Computed values

amorphous SiBCN (hydrogen content 8 at.%, cell composition Si₂₈B₂₄N₅₄C₈H₁₀), reaction Si-C + H2 → Si-H + H-C of one molecule with one Si-C bond, at a typical Si–C linkage of 1.9 Å, target Si bonded to 2 N and 2 C, leaving C to 2 B and 2 Si, with Si–C–X angles of 95°, 115° and 130°; r2SCAN+rVV10 (remark: the glass is a bond-switching model; other bonds change too; this glass's gap and easiest reactions may be those of defects); ZPE(TS) − ZPE(free gas) − ZPE(empty glass) 0.19 eV
fluorinated m-HfO₂(1̄11) with 18.3 F/nm², ligand transfer F* + BCl3 → Cl* + BFCl2, which hands Cl to a top Hf atom (originally bonded to 5 F and 3 O; already with 2 Cl in place of as many F; already 2.8 Å from its original site), 1.31 nm² surface cell; r2SCAN+rVV10 (remark: other bonds change too; the saddle covers only a later part of the step; the starting surface has a lower form; the surface is metastable, as it has a lower form); zero-point energy correction to the transition-state energy, relative to the separated reactants 0.01 eV
amorphous HfSiO4, reaction Hf-O + H2 → Hf-H + H-O of one molecule with one Hf-O bond, at one 2.06 Å bond picked as typical, with the attacked Hf bonded to 6 O, and the leaving O to 3 Hf at angles of 111° and 115° to the bond; r2SCAN+rVV10 (remark: a learned potential made the glass; other bonds change too; the attacked bond doesn't fully break); ZPE(TS) − ZPE(free gas) − ZPE(empty glass) 0.15 eV; ZPE(products) − ZPE(free reactant molecule) − ZPE(empty glass) 0.24 eV
(100) face of MgO with no preadsorbed species, etch step COF2(g) → COF (on 1 Mg and 1 O) + F (on 2 Mg) (COF2 breaking its C-F bond), 1.41 nm² surface cell; r2SCAN+rVV10 (remark: the saddle covers only a later part of the step; the saddle may be that of another motion); ZPE correction to the transition-state energy relative to the separated reactants 0.03 eV
amorphous SrTiO3, reaction Ti-O + H2O → Ti-OH + H-O of one molecule with one Ti-O bond, at one 1.96 Å bond picked for a low product, with the attacked Ti bonded to 5 O, and the leaving O to 2 Ti and 1 Sr at angles of 103° and 121° to the bond; r2SCAN+rVV10 (remark: a learned potential made the glass; other bonds change too; the attacked bond doesn't fully break); ZPE(TS) − ZPE(free gas) − ZPE(empty glass) -0.01 eV; ZPE(products) − ZPE(free reactant molecule) − ZPE(empty glass) 0.10 eV
OH- and NH-terminated β-Si₃N₄(0001) (6.0 OH/nm², 6.0 NH/nm²), reaction O-H* + RuCp2 → O-Ru(C5H5)* + CpH (RuCp2 = bis(cyclopentadienyl)ruthenium), 1.50 nm² supercell; r2SCAN+rVV10 (remark: the slab has a lower form); zero-point energy correction to the transition-state energy relative to the separated reactants -0.01 eV
vitreous Al₃O₃N, reaction Al-N + H2O → Al-OH + H-N of one molecule with one Al-N bond, for one 1.87 Å bond picked to give a low-energy transition state, where N bonded to 4 Al (at 87°, 116° and 129° to the bond) is displaced from Al bonded to 3 O and 1 N; r2SCAN+rVV10 (remark: a learned potential made the glass; other bonds change too; rough, as the saddle's unstable mode wasn't resolved; the attacked bond doesn't fully break); ZPE(TS) − ZPE(free gas) − ZPE(empty glass) 0.03 eV
B- and P-doped silica glass with B:P:Si = 3:2:14 (simulated as Si₂₈B₆P₄O₇₅), reaction P-O + HF → P-F + H-O of one molecule with one P-O bond, attack on P in one PO4 unit, breaking a representative 1.57 Å bond to the O that bridges 1 P and 1 Si at 134°; r2SCAN+rVV10 (remark: the glass is a bond-switching model; other bonds change too; the highest of 2 saddles; the H passes by way of another atom; a higher saddle may lie on the way); ZPE(TS) − ZPE(free gas) − ZPE(empty glass) 0.06 eV
Ru(0001) (clean surface), reaction C5H14NSi* + NH3 → SiMe3(NMe2) + NH2* at a full inhibitor layer of (dimethylamino)trimethylsilane (bound by SiMe3(NMe2) → SiC5H14N* + ½ H2; 1.9 per nm²), 1.57 nm² supercell; r2SCAN+rVV10; zero-point energy correction to the transition-state energy relative to the separated reactants -0.10 eV
non-crystalline SiO₂ with free OH at an areal density of 1.4 nm⁻², etch step (*O)SiF3 + HF(g) + H2O(g) → *OH + H2O(g) + SiF4(g) (HF breaking the last Si-O back bond, with H2O as the proton's relay; once the site has reacted with 2 HF), initial coordination shell of the reacting Si: 3 F at 1.56, 1.57 and 1.58 Å plus 1 O at 1.59 Å, scissile bond 1.59 Å, supercell area 1.45 nm²; r2SCAN+rVV10 (remark: one patch of a glass that a learned potential made; one site of one small amorphous model; the saddle covers only a later part of the step; the surface is metastable, as it has a lower form); ZPE correction to the transition-state energy relative to the separated reactants 0.15 eV
I-terminated Si(100)-(2×1), one I per dimer atom, etch step (*Si)2(*SiI)SiI + I(g) → (*Si)2SiI2 + *SiI• (I• breaking the Si-Si dimer bond), 1.18 nm² surface cell; r2SCAN+rVV10 (remark: includes the strain of a crowded layer; the saddle may be that of another motion; without the halogen atom's spin-orbit coupling); zero-point energy correction to the transition-state energy, relative to the separated reactants 0.00 eV
hydroxylated monoclinic ZrO2(-111), with 4.5 bridging OH per nm², reaction O-H* + Mo(MeCp)(CO)2(NO) → O-Mo(CO)2(NO)* + MeCpH (Mo(MeCp)(CO)2(NO) = dicarbonyl(methylcyclopentadienyl)(nitrosyl)molybdenum), 1.33 nm² cell; r2SCAN+rVV10; zero-point energy correction to the transition-state energy relative to the separated reactants -0.11 eV